First-principles data

Pd2 Pt1 Sc4 Zn1 (space group R-3m) was studied in GGA-PBEsol, where its density of states within about 0.4 eV of the Fermi level equals 0.747 states/eV per atom.